DFT results

Calculations on monoclinic KHgAsSe3 in P21/m with r2SCAN+rVV10 yield a cell volume per atom of 26.9 A^3/atom.